a-TiO2 slab with 4.1 surface OH per nm², reaction [C6H6N]* + MoO2Cl2 → Cl* + [C6H6N]MoO2Cl at a full inhibitor layer of aniline (bound by aniline + OH* → C6H6N* + H2O; 2.7 per nm²), less one molecule per cell,, 1.46 nm² slab cell, gas phase at 10 Pa
functional: transition-state theory on r2SCAN+rVV10
remark: not checked against measurements; a higher saddle may lie on the way; an unconfirmed saddle; one patch of a glass that a learned potential made; the separated products may be too high; with estimated vibrations
lg(r_net / s⁻¹) per site, competing pathways excluded, T = 250 °C: 4.2
lg(r_net / s⁻¹) per site, competing pathways excluded, T = 400 °C: 4.1
lg(r_net / s⁻¹) per site, competing pathways excluded, T = 550 °C: 3.8

hydroxylated m-ZrO2(-111) with 4.5 bridging OH/nm², reaction [C5H13O2Si]* + Ru(EtCp)2 → EtCp* + [C5H13O2Si]Ru(EtCp)* (Ru(EtCp)2 = bis(ethylcyclopentadienyl)ruthenium) at a full inhibitor layer of trimethoxy(propyl)silane (bound by Si(nPr)(OMe)3 + H* → SiC5H13O2* + CH4O; 2.3 per nm²), 1.33 nm² slab cell, gas phase at 10 Pa
functional: transition-state theory on ωB97M-V//r2SCAN+rVV10
remark: not checked against measurements; from a constrained structure, not a true saddle; the final products' energy is unknown; with estimated vibrations
lg(r_net / s⁻¹) per site, competing pathways excluded, T = 150 °C: -55.4
lg(r_net / s⁻¹) per site, competing pathways excluded, T = 250 °C: -45.1
lg(r_net / s⁻¹) per site, competing pathways excluded, T = 350 °C: -38.2

bare Mo(110), reaction C4H7O* → C3H7* + CO* at a full inhibitor layer of butanoic acid (bound by nPrCOOH → C4H7O* + O* + ½ H2; 3.9 per nm²), 1.54 nm² cell
functional: transition-state theory on optB88-vdW//r2SCAN+rVV10
remark: r2SCAN+rVV10 missed its lab check on layers' densities and losses; faster ways of decomposing weren't searched; the product can fall back, so it assumes a further step that takes 1 s; the products may lie far above their lowest places
lg(r_net / s⁻¹) per site, competing pathways excluded, T = 150 °C: -16.0
lg(r_net / s⁻¹) per site, competing pathways excluded, T = 250 °C: -13.0
lg(r_net / s⁻¹) per site, competing pathways excluded, T = 350 °C: -10.9
lg(r_net / s⁻¹) per site, competing pathways excluded, T = 450 °C: -9.4

a-SiO2 slab with 4.1 surface OH per nm², reaction [C6H4N3]* + Hf(NMe2)4 → NMe2* + [C6H4N3]Hf(NMe2)3 (Hf(NMe2)4 = tetrakis(dimethylamido)hafnium) at a full inhibitor layer of benzotriazole (bound by benzotriazole + OH* → C6H4N3* + H2O; 2.1 per nm²), less one molecule per cell,, 1.45 nm² slab cell, gas phase at 10 Pa
functional: transition-state theory on r2SCAN+rVV10
remark: not checked against measurements; an unconfirmed saddle; one patch of a glass that a learned potential made; the reference layer relaxed to a lower form; the slab has a lower form; with estimated vibrations
lg(r_net / s⁻¹) per site, competing pathways excluded, T = 150 °C: 3.4
lg(r_net / s⁻¹) per site, competing pathways excluded, T = 250 °C: 2.0
lg(r_net / s⁻¹) per site, competing pathways excluded, T = 350 °C: 1.1

clean Ru(0001), reaction Hf(OtBu)4 → C16H35HfO4* + H* (by C-H scission; Hf(OtBu)4 = tetrakis(tert-butoxo)hafnium) at a full inhibitor layer of butanethiol (bound by BuSH → C4H9S* + ½ H2; 5.7 per nm²), less one molecule per cell,, 1.57 nm² slab cell, gas phase at 10 Pa
functional: transition-state theory on optB88-vdW//r2SCAN+rVV10
remark: not checked against measurements; assumes that the H is carried off; with estimated vibrations
lg(r_net / s⁻¹) per site, competing pathways excluded, T = 150 °C: -16.2
lg(r_net / s⁻¹) per site, competing pathways excluded, T = 250 °C: -14.2
lg(r_net / s⁻¹) per site, competing pathways excluded, T = 350 °C: -12.8

amorphous WO3 with 4.1 × 10¹⁴ OH/cm² (model of W native oxide), reaction RuCpEt(CO)2 → Ru(C5H5)Et(CO)* + CO (RuCpEt(CO)2 = dicarbonyl(cyclopentadienyl)(ethyl)ruthenium), 1.46 nm² slab cell, gas phase at 10 Pa
functional: transition-state theory on r2SCAN+rVV10
remark: this method missed its lab check on sticking probabilities; may be too low, as electrons probably enter the slab's coarsely sampled conduction band; one patch of a glass that a learned potential made; with estimated vibrations
lg(r_net / s⁻¹) per site, competing pathways excluded, T = 150 °C: -15.1
lg(r_net / s⁻¹) per site, competing pathways excluded, T = 250 °C: -12.4
lg(r_net / s⁻¹) per site, competing pathways excluded, T = 350 °C: -10.6
lg(r_net / s⁻¹) per site, competing pathways excluded, T = 450 °C: -9.2

clean Cu(111), reaction Ru(EtCp)2 → C14H17Ru* + H* (by C-H scission; Ru(EtCp)2 = bis(ethylcyclopentadienyl)ruthenium) at a full inhibitor layer of hexafluoroacetylacetone (enol) (bound by Hhfac → C5HO2F6* + ½ H2; 2.7 per nm²), less one molecule per cell,, 1.48 nm² slab cell, gas phase at 10 Pa
functional: transition-state theory on optB88-vdW//r2SCAN+rVV10
remark: not checked against measurements; an unconfirmed saddle; assumes that the H is carried off; the inhibitors move aside, over an unknown barrier; with estimated vibrations
lg(r_net / s⁻¹) per site, competing pathways excluded, T = 150 °C: -6.5
lg(r_net / s⁻¹) per site, competing pathways excluded, T = 250 °C: -3.3
lg(r_net / s⁻¹) per site, competing pathways excluded, T = 350 °C: -2.7

amorphous MoO3 with 4.1 OH per nm² (a model of molybdenum's native oxide), reaction O-[C6H11]* + MoCl5 → O-MoCl4* + [C6H11]Cl at a full inhibitor layer of 3-hexyne (bound by hexyne + H* → C6H11*; 2.7 per nm²), 1.46 nm² cell, gas at 10 Pa
functional: transition-state theory on optB88-vdW//r2SCAN+rVV10
remark: not checked against measurements; a structure isn't fully relaxed; from a constrained structure, not a true saddle; one patch of a glass that a learned potential made; with estimated vibrations
lg(r_net / s⁻¹) per site, competing pathways excluded, T = 250 °C: -21.2
lg(r_net / s⁻¹) per site, competing pathways excluded, T = 400 °C: -16.8
lg(r_net / s⁻¹) per site, competing pathways excluded, T = 550 °C: -14.0

amorphous Si3N4 surface with 4.3 NH2 nm⁻² and 4.3 NH nm⁻², reaction N-H* + HfCl4 → N-HfCl3* + HCl at a full inhibitor layer of hexafluoroacetylacetone (enol) (bound by Hhfac + NH2* → C5HO2F6* + NH3; 1.7 per nm²), 1.16 nm² slab cell, gas phase at 10 Pa
functional: transition-state theory on r2SCAN+rVV10
remark: not checked against measurements; its edge-sharing tetrahedra may be unusually reactive; one patch of a glass that a learned potential made; the slab has a lower form; with estimated vibrations
lg(r_net / s⁻¹) per site, competing pathways excluded, T = 150 °C: -11.2
lg(r_net / s⁻¹) per site, competing pathways excluded, T = 250 °C: -9.4
lg(r_net / s⁻¹) per site, competing pathways excluded, T = 350 °C: -8.1

amorphous HfO2 with 6.7 OH per nm², reaction O-H* + AsH3 → O-AsH2* + H2, 1.19 nm² cell, gas at 10 Pa
functional: transition-state theory on optB88-vdW//r2SCAN+rVV10
remark: r2SCAN+rVV10 missed its lab check on sticking probabilities; a lower path may exist; one patch of a glass that a learned potential made; with estimated vibrations
lg(r_net / s⁻¹) per site, competing pathways excluded, T = 150 °C: -19.8
lg(r_net / s⁻¹) per site, competing pathways excluded, T = 250 °C: -15.8
lg(r_net / s⁻¹) per site, competing pathways excluded, T = 350 °C: -13.1
lg(r_net / s⁻¹) per site, competing pathways excluded, T = 450 °C: -11.1

a-Al2O3 slab with 7.2 surface OH per nm², reaction O-[C2H5]* + MoCl5 → O-MoCl4* + [C2H5]Cl at a full inhibitor layer of iodoethane (bound by EtI + H* → C2H5* + HI; 4.5 per nm²), 1.11 nm² slab cell, gas phase at 10 Pa
functional: transition-state theory on HSE06-D3(BJ)//r2SCAN+rVV10
remark: not checked against measurements; from a constrained structure, not a true saddle; one patch of a glass that a learned potential made; the slab has a lower form; with estimated vibrations
lg(r_net / s⁻¹) per site, competing pathways excluded, T = 250 °C: -20.6
lg(r_net / s⁻¹) per site, competing pathways excluded, T = 400 °C: -16.5
lg(r_net / s⁻¹) per site, competing pathways excluded, T = 550 °C: -13.9

clean (001) surface of C54-TiSi2, reaction Ru(chd)(CO)3 → Ru(CO)3* + chd* (with further changes of bonds; Ru(chd)(CO)3 = tricarbonyl(1,3-cyclohexadiene)ruthenium), 1.57 nm² slab cell, gas phase at 10 Pa
functional: transition-state theory on optB88-vdW//r2SCAN+rVV10
remark: r2SCAN+rVV10 missed its lab check on sticking probabilities; a lower path may exist; includes a rearrangement of the surface; other bonds change too; the adsorbed molecule has a nearly broken bond; the product can fall back, so it assumes a further step that takes 1 s; the slab has a lower form
lg(r_net / s⁻¹) per site, competing pathways excluded, T = 150 °C: -0.6
lg(r_net / s⁻¹) per site, competing pathways excluded, T = 250 °C: 0.0
lg(r_net / s⁻¹) per site, competing pathways excluded, T = 350 °C: 0.4
lg(r_net / s⁻¹) per site, competing pathways excluded, T = 450 °C: 0.7

Cu2O(100) with 5.6 bridging OH per nm² (a model of copper's native oxide), reaction Mo(CO)6 → Mo(CO)5* + CO, 1.43 nm² cell, gas at 10 Pa
functional: transition-state theory on rev-vdW-DF2//r2SCAN+rVV10
remark: this method missed its lab check on sticking probabilities
lg(r_net / s⁻¹) per site, competing pathways excluded, T = 150 °C: -9.8
lg(r_net / s⁻¹) per site, competing pathways excluded, T = 250 °C: -8.1
lg(r_net / s⁻¹) per site, competing pathways excluded, T = 350 °C: -6.9
lg(r_net / s⁻¹) per site, competing pathways excluded, T = 450 °C: -6.0

Si(100)-(2×1), with one OH and one H on each dimer, and every OH on the same side of the row, reaction O-H* + MoO2Cl2 → O-MoO2Cl* + HCl at a full inhibitor layer of (dimethylamino)trimethylsilane (bound by SiMe3(NMe2) + H* → SiC3H9* + C2H7N; 3.4 per nm²), less one molecule per cell,, 1.18 nm² cell, gas at 10 Pa
functional: transition-state theory on r2SCAN+rVV10
remark: not checked against measurements; an unconfirmed saddle; with estimated vibrations
lg(r_net / s⁻¹) per site, competing pathways excluded, T = 250 °C: -1.5
lg(r_net / s⁻¹) per site, competing pathways excluded, T = 400 °C: -1.4
lg(r_net / s⁻¹) per site, competing pathways excluded, T = 550 °C: -1.3

a-Ta2O5 slab with 4.7 surface OH per nm², reaction O-H* + Ru(EtCp)2 → O-Ru(EtCp)* + EtCpH (Ru(EtCp)2 = bis(ethylcyclopentadienyl)ruthenium), 1.27 nm² slab cell, gas phase at 10 Pa
functional: transition-state theory on optB88-vdW//r2SCAN+rVV10
remark: r2SCAN+rVV10 missed its lab check on sticking probabilities; one patch of a glass that a learned potential made; the slab has a lower form
lg(r_net / s⁻¹) per site, competing pathways excluded, T = 150 °C: -6.2
lg(r_net / s⁻¹) per site, competing pathways excluded, T = 250 °C: -2.1
lg(r_net / s⁻¹) per site, competing pathways excluded, T = 350 °C: -1.6
lg(r_net / s⁻¹) per site, competing pathways excluded, T = 450 °C: -1.6

clean W(110), reaction [C9H15N2]* + Hf(NMe2)4 → NMe2* + [C9H15N2]Hf(NMe2)3* (Hf(NMe2)4 = tetrakis(dimethylamido)hafnium) at a full inhibitor layer of 1,3-diisopropylimidazol-2-ylidene (bound by IiPr → C9H15N2* + ½ H2; 1.3 per nm²), 1.48 nm² slab cell, gas phase at 10 Pa
functional: transition-state theory on optB88-vdW//r2SCAN+rVV10
remark: not checked against measurements; from a constrained structure, not a true saddle; the final products' energy is unknown; with estimated vibrations
lg(r_net / s⁻¹) per site, competing pathways excluded, T = 150 °C: -31.0
lg(r_net / s⁻¹) per site, competing pathways excluded, T = 250 °C: -26.4
lg(r_net / s⁻¹) per site, competing pathways excluded, T = 350 °C: -23.2